harmonic transition-state theory on optB88-vdW//rev-vdW-DF2 predicts that the bond-breaking step that turns adsorbed CH3F into adsorbed CH3 plus fluorine adatom on Al/Ni-terminated NiAl(110) (remark: the same calculation in rev-vdW-DF2 missed its lab check on barriers) has a log10 of the forward rate coefficient in s⁻¹ at 200 °C of 7.1, a log10 of the forward rate coefficient in s⁻¹ at 300 °C of 8.2, a log10 of the forward rate coefficient in s⁻¹ at 400 °C of 8.9, a log10 k_b (s⁻¹ per site, unit coverages) at 300 °C of -1.0 and a log10 of the reactive sticking coefficient at 300 °C of -4.0.

harmonic transition-state theory on RPBE//rev-vdW-DF2 predicts that H atom transfer from adsorbed CH3CH(CH3)CH3 to the Al-terminated Al3Ti(110) surface, leaving CH3CH(CH2)CH3* (remark: the reactant is unbound in this method, so this means little) has a log10 of the forward rate coefficient in s⁻¹ at 200 °C of -6.3, a log10 of the forward rate coefficient in s⁻¹ at 300 °C of -3.1 and a log10 of the forward rate coefficient in s⁻¹ at 400 °C of -0.8.

harmonic transition-state theory on optB88-vdW//rev-vdW-DF2 gives the bond-breaking step that turns adsorbed Al(CH3)2F into adsorbed Al(CH3)2 plus fluorine adatom on Al/Rh-terminated RhAl(110) (remark: the same calculation in rev-vdW-DF2 missed its lab check on barriers) a log10 of the forward rate coefficient in s⁻¹ at 200 °C of 5.6, a log10 of the forward rate coefficient in s⁻¹ at 300 °C of 7.3, a log10 of the forward rate coefficient in s⁻¹ at 400 °C of 8.5, a log10 k_b (s⁻¹ per site, unit coverages) at 300 °C of 13.1 and a log10 of the reactive sticking coefficient at 300 °C of 0.0.

harmonic transition-state theory on rev-vdW-DF2 predicts that SiCl3I(ads) → SiCl3(ads) + I(ads) on Ni-terminated δ-Ni2Si(100) (axes b < a < c) (remark: this method missed its lab check on barriers) has a log10 of the forward rate coefficient in s⁻¹ at 200 °C of 9.0, a log10 of the forward rate coefficient in s⁻¹ at 300 °C of 9.7, a log10 of the forward rate coefficient in s⁻¹ at 400 °C of 10.2, a log10 k_b (s⁻¹ per site, unit coverages) at 300 °C of -4.9 and a log10 of the reactive sticking coefficient at 300 °C of 0.0.

harmonic transition-state theory on rev-vdW-DF2 gives CH3C(O)2CHC(CH3)O* + O* → CH3C(O)2CHC(CH2)O* + OH* on Mo(111) (remark: this method missed its lab check on barriers) a log10 of the forward rate constant in site⁻¹ s⁻¹ at 200 °C and unit coverages of 7.7, a log10 of the forward rate constant in site⁻¹ s⁻¹ at 300 °C and unit coverages of 8.5, a log10 of the forward rate constant in site⁻¹ s⁻¹ at 400 °C and unit coverages of 9.2 and a log10 k_b (s⁻¹ per site, unit coverages) at 300 °C of 10.9.

harmonic transition-state theory on r²SCAN+rVV10//rev-vdW-DF2 predicts that the reaction Ru(EtCp)(dmpd)* + O* → Ru(cyclo[C(CH2CH2)CHCHCHCH])(dmpd)* + OH* on Ru(10-11) (dmpd: 2,4-dimethylpentadienyl) (remark: the same calculation in rev-vdW-DF2 missed its lab check on barriers) has a log10 of the forward rate constant in site⁻¹ s⁻¹ at 200 °C and unit coverages of -3.4, a log10 of the forward rate constant in site⁻¹ s⁻¹ at 300 °C and unit coverages of -0.7, a log10 of the forward rate constant in site⁻¹ s⁻¹ at 400 °C and unit coverages of 1.3 and a log10 k_b (s⁻¹ per site, unit coverages) at 300 °C of -28.1.

harmonic transition-state theory on rev-vdW-DF2 predicts that the reaction Rh(Cp)* + H* → Rh* + CpH* on Si-terminated MnP-type RhSi(011) (axes b < a < c) (remark: this method missed its lab check on barriers; the path may rise further; only an estimate, as no saddle converged) has a log10 of the forward rate constant in site⁻¹ s⁻¹ at 200 °C and unit coverages of -11.4, a log10 of the forward rate constant in site⁻¹ s⁻¹ at 300 °C and unit coverages of -7.3, a log10 of the forward rate constant in site⁻¹ s⁻¹ at 400 °C and unit coverages of -4.4 and a log10 k_b (s⁻¹ per site, unit coverages) at 300 °C of 1.6.

harmonic transition-state theory on optB88-vdW//rev-vdW-DF2 gives the elementary step HCl* + O* → OH* + Cl* on NbSi2(10-12) with Si termination (remark: the same calculation in rev-vdW-DF2 missed its lab check on barriers; the surface itself rearranges) a log10 of the forward rate constant in site⁻¹ s⁻¹ at 200 °C and unit coverages of 10.7, a log10 of the forward rate constant in site⁻¹ s⁻¹ at 300 °C and unit coverages of 10.8, a log10 of the forward rate constant in site⁻¹ s⁻¹ at 400 °C and unit coverages of 10.9 and a log10 k_b (s⁻¹ per site, unit coverages) at 300 °C of 5.7.

harmonic transition-state theory on r²SCAN+rVV10//rev-vdW-DF2 gives the reaction MoF* → Mo* + F* on Si-terminated tetragonal MoSi2(112) precovered with 12.1 F per nm² (supercell area of 1.24 nm²) (remark: the same calculation in rev-vdW-DF2 missed its lab check on clean surfaces' barriers; the surface itself rearranges; the barrier may be too high, as the path starts above the reactants' lowest state; the layer rearranges into a higher form than its reference, and a lower one may exist; may include a further rebuilding of the surface; may be too fast, as any rise to the separated fragments isn't counted) a log10 of the forward rate coefficient in s⁻¹ at 200 °C of -11.7, a log10 of the forward rate coefficient in s⁻¹ at 300 °C of -7.5 and a log10 of the forward rate coefficient in s⁻¹ at 400 °C of -4.6.

harmonic transition-state theory on r²SCAN+rVV10//rev-vdW-DF2 predicts that the reaction cyclo[C(CF3)CHC(CF3)OSiHO]* → SiHOC(CF3)(CHC(CF3)(O))* on Ir(211) (remark: the same calculation in rev-vdW-DF2 missed its lab check on barriers) has a log10 of the forward rate coefficient in s⁻¹ at 200 °C of 5.7, a log10 of the forward rate coefficient in s⁻¹ at 300 °C of 6.9, a log10 of the forward rate coefficient in s⁻¹ at 400 °C of 7.8 and a log10 k_b(300 °C) in s⁻¹, backward reaction of 9.4.

harmonic transition-state theory on optB88-vdW//rev-vdW-DF2 gives Al(N(CH3)2)Cl* → Al(N(CH3)2)* + Cl* on Al-terminated Al3Ta(110) (remark: the same calculation in rev-vdW-DF2 missed its lab check on barriers) a log10 of the forward rate coefficient in s⁻¹ at 200 °C of 4.8, a log10 of the forward rate coefficient in s⁻¹ at 300 °C of 6.2, a log10 of the forward rate coefficient in s⁻¹ at 400 °C of 7.1 and a log10 k_b (s⁻¹ per site, unit coverages) at 300 °C of 13.0.

harmonic transition-state theory on rev-vdW-DF2 gives CH3C(N)CH2O* → CH3C(N)CHO* + H* on Cu(111) (remark: this method missed its lab check on barriers) a log10 of the forward rate coefficient in s⁻¹ at 200 °C of 4.2, a log10 of the forward rate coefficient in s⁻¹ at 300 °C of 5.7, a log10 of the forward rate coefficient in s⁻¹ at 400 °C of 6.8 and a log10 k_b (s⁻¹ per site, unit coverages) at 300 °C of 6.2.

harmonic transition-state theory on r²SCAN+rVV10//rev-vdW-DF2 predicts that the reaction Rh(cod)(Cp)* → Rh(Cp)* + cod* on Rh(111) precovered with 5.7 NH per nm² (1.57 nm² cell, cod: 1,5-cyclooctadiene) (remark: the same calculation in rev-vdW-DF2 missed its lab check on clean surfaces' barriers; DFT didn't follow the whole path; the slab's lower magnetic state isn't used; may be too fast, as any rise to the separated fragments isn't counted) has a log10 of the forward rate coefficient in s⁻¹ at 200 °C of -12.3, a log10 of the forward rate coefficient in s⁻¹ at 300 °C of -7.8, a log10 of the forward rate coefficient in s⁻¹ at 400 °C of -4.6 and a log₁₀ of the reaction probability per gas-surface collision at 300 °C, without blocking by the layer of -15.0.

harmonic transition-state theory on r²SCAN+rVV10//rev-vdW-DF2 predicts that the reaction SiFCH3* → SiCH3* + F* on Si-terminated PtSi(011) (axes b < a < c) (remark: the same calculation in rev-vdW-DF2 missed its lab check on barriers) has a log10 of the forward rate coefficient in s⁻¹ at 200 °C of 6.9, a log10 of the forward rate coefficient in s⁻¹ at 300 °C of 7.8, a log10 of the forward rate coefficient in s⁻¹ at 400 °C of 8.5 and a log10 k_b (s⁻¹ per site, unit coverages) at 300 °C of 3.8.

harmonic transition-state theory on optB88-vdW//rev-vdW-DF2 gives the reaction cyclo[CCCHCHCHCH]* → cyclo[CCCCHCHCH]* + H* on Al-terminated RuAl(100) (remark: the same calculation in rev-vdW-DF2 missed its lab check on barriers) a log10 of the forward rate coefficient in s⁻¹ at 200 °C of -4.8, a log10 of the forward rate coefficient in s⁻¹ at 300 °C of -1.8, a log10 of the forward rate coefficient in s⁻¹ at 400 °C of 0.4 and a log10 k_b (s⁻¹ per site, unit coverages) at 300 °C of 3.0.

harmonic transition-state theory on RPBE//rev-vdW-DF2 predicts that the reaction CN* → C* + N* on N/Ti-terminated TiN(100) (remark: a much lower path may exist) has a log10 of the forward rate coefficient in s⁻¹ at 200 °C of -27.5, a log10 of the forward rate coefficient in s⁻¹ at 300 °C of -20.6, a log10 of the forward rate coefficient in s⁻¹ at 400 °C of -15.8 and a log10 k_b (s⁻¹ per site, unit coverages) at 300 °C of 6.5.

harmonic transition-state theory on optB88-vdW//rev-vdW-DF2 gives the reaction cyclo[C(CHCH2)CHCHCHCH]* → cyclo[C(CCH2)CHCHCHCH]* + H* on Al/Ir-terminated IrAl(110) (remark: the same calculation in rev-vdW-DF2 missed its lab check on barriers) a log10 of the forward rate coefficient in s⁻¹ at 200 °C of 2.4, a log10 of the forward rate coefficient in s⁻¹ at 300 °C of 4.3, a log10 of the forward rate coefficient in s⁻¹ at 400 °C of 5.6 and a log10 k_b (s⁻¹ per site, unit coverages) at 300 °C of 6.9.

harmonic transition-state theory on optB88-vdW//rev-vdW-DF2 gives decomposition of adsorbed CNH to adsorbed NH and adsorbed atomic carbon on Si-terminated TaSi2(10-12) (remark: the same calculation in rev-vdW-DF2 missed its lab check on barriers; the barrier may be far too high, as the path may not begin at the reactant's lowest pose) a log10 of the forward rate coefficient in s⁻¹ at 200 °C of 2.2, a log10 of the forward rate coefficient in s⁻¹ at 300 °C of 4.2 and a log10 of the forward rate coefficient in s⁻¹ at 400 °C of 5.6.

harmonic transition-state theory on rev-vdW-DF2 predicts that W(C2H5)F4* → W(C2H5)F3* + F* on W(110) (remark: this method missed its lab check on barriers; no saddle, as the path falls straight to the products) has a log10 of the forward rate coefficient in s⁻¹ at 200 °C of 12.7, a log10 of the forward rate coefficient in s⁻¹ at 300 °C of 12.7, a log10 of the forward rate coefficient in s⁻¹ at 400 °C of 12.8 and a log10 k_b (s⁻¹ per site, unit coverages) at 300 °C of 8.0.

harmonic transition-state theory on r²SCAN+rVV10//rev-vdW-DF2 predicts that the reaction CoCl2* + SiH3* → CoCl* + SiH3Cl* on the Co/Si-terminated CoSi(100) surface (remark: the same calculation in rev-vdW-DF2 missed its lab check on barriers; the energy of spin polarization is rev-vdW-DF2's; the slab's lower magnetic state isn't used) has a log10 of the forward rate constant in site⁻¹ s⁻¹ at 200 °C and unit coverages of 1.2, a log10 of the forward rate constant in site⁻¹ s⁻¹ at 300 °C and unit coverages of 3.3, a log10 of the forward rate constant in site⁻¹ s⁻¹ at 400 °C and unit coverages of 4.8 and a log10 k_b (s⁻¹ per site, unit coverages) at 300 °C of 9.5.

harmonic transition-state theory on optB88-vdW//rev-vdW-DF2 gives CNC(CH3)NC* + O* → CNC(CH2)NC* + OH* on Co(0001) (remark: the same calculation in rev-vdW-DF2 missed its lab check on barriers) a log10 of the forward rate constant in site⁻¹ s⁻¹ at 200 °C and unit coverages of -1.7, a log10 of the forward rate constant in site⁻¹ s⁻¹ at 300 °C and unit coverages of 0.6, a log10 of the forward rate constant in site⁻¹ s⁻¹ at 400 °C and unit coverages of 2.3 and a log10 k_b (s⁻¹ per site, unit coverages) at 300 °C of 8.6.

harmonic transition-state theory on rev-vdW-DF2 predicts that Mo(HF)NF2* dissociation to MoNF2* + HF* on β-Mo2N(001) (Mo/N termination) (remark: this method missed its lab check on barriers) has a log10 of the forward rate coefficient in s⁻¹ at 200 °C of 9.2, a log10 of the forward rate coefficient in s⁻¹ at 300 °C of 9.9 and a log10 of the forward rate coefficient in s⁻¹ at 400 °C of 10.4.

harmonic transition-state theory on r²SCAN+rVV10//rev-vdW-DF2 predicts that hydrogen transfer from adsorbed CH2C(CH)CH2 to the N-terminated ε-TaN(10-11) surface to form adsorbed CH2C(C)CH2 (remark: the same calculation in rev-vdW-DF2 missed its lab check on barriers) has a log10 of the forward rate coefficient in s⁻¹ at 200 °C of 4.6, a log10 of the forward rate coefficient in s⁻¹ at 300 °C of 6.1, a log10 of the forward rate coefficient in s⁻¹ at 400 °C of 7.2 and a log10 k_b (s⁻¹ per site, unit coverages) at 300 °C of 3.4.

harmonic transition-state theory on rev-vdW-DF2 gives the reaction Ru(dmbd)(CO)3* → Ru(CH3C(CH)C(CH2)CH3)(CO)3* + H* on Ru/Si-terminated CsCl-type RuSi(110) (dmbd: 2,3-dimethylbutadiene) (remark: this method missed its lab check on barriers; the barrier may be too low, as DFT didn't follow the whole path) a log10 of the forward rate coefficient in s⁻¹ at 200 °C of 3.4, a log10 of the forward rate coefficient in s⁻¹ at 300 °C of 5.1, a log10 of the forward rate coefficient in s⁻¹ at 400 °C of 6.3, a log10 k_b (s⁻¹ per site, unit coverages) at 300 °C of -3.2 and a log10 of the reactive sticking coefficient at 300 °C of -5.7.